Simulation summary

compound & space group & system & theory & remark & result \\
\hline
alpha-gallium oxide & - & Al in an interstitial position (Al_{i}), charge +3, no free-carrier scattering, averaged over directions & r2SCAN + T-matrix and Boltzmann transport & this method missed its lab check on dopants that give free carriers; the defect's scattering is probably a little low & phononic thermal conductivity at room temperature with 1 × 10¹⁷ defects per cubic centimeter 16.3 W/mK; lattice thermal conductivity at room temperature for a defect concentration of 1 × 10¹⁸ cm⁻³ 16.3 W/mK; lattice thermal conductivity at room temperature for a defect concentration of 1 × 10¹⁹ cm⁻³ 15.6 W/mK; κph (T = 300 K, N_def = 1 × 10²⁰ cm⁻³) 12.1 W/mK; 300 K lattice thermal conductivity at a defect density of 1E21 cm-3 6.37 W/mK \\
bixbyite In2O3 & Ia-3 & Fe on In's site, S6-symmetric In site, charge +1, 4 unpaired electrons, no free-carrier scattering, 1e20 defects/cm³ & r2SCAN + T-matrix and Boltzmann transport & this method missed its lab check on dopants that give free carriers; the defect's scattering is probably a little low; leaves out scattering by the defect's spin or reorientation; the change in the bonds probably reaches beyond the atoms calculated & lattice thermal conductivity κL at room temperature including only the force-constant perturbation of the defect 12.1 W/mK \\
zinc telluride & F-43m & Si on the Te site (Si_{Te}), charge -2, no free-carrier scattering & HSE06 (partly with r2SCAN force constants) + T-matrix and Boltzmann transport & the same calculation in r2SCAN missed its lab check on dopants that give free carriers; the defect's scattering is probably a little low; the change in the bonds probably reaches beyond the atoms calculated & phononic thermal conductivity at room temperature with 1 × 10¹⁷ defects per cubic centimeter 17.9 W/mK; lattice thermal conductivity at room temperature for a defect concentration of 1 × 10¹⁸ cm⁻³ 17.9 W/mK; lattice thermal conductivity at room temperature for a defect concentration of 1 × 10¹⁹ cm⁻³ 17.2 W/mK; κph (T = 300 K, N_def = 1 × 10²⁰ cm⁻³) 13.5 W/mK; 300 K lattice thermal conductivity at a defect density of 1E21 cm-3 6.26 W/mK \\
3C-SiC & F-43m & interstitial Mn, charge +2, 5 unpaired electrons, no free-carrier scattering, 1e20 defects/cm³ & HSE06 (partly with r2SCAN force constants) + T-matrix and Boltzmann transport & the same calculation in r2SCAN missed its lab check on dopants that give free carriers; the defect's scattering is probably a little low; leaves out scattering by the defect's spin or reorientation; may not be converged in the phonon mesh & kL (T = 300 K, boundary scattering length 20 nm) 27.7 W/mK; kL (T = 300 K, boundary scattering length 100 nm) 57.1 W/mK; kL (T = 300 K, boundary scattering length 1000 nm) 100 W/mK \\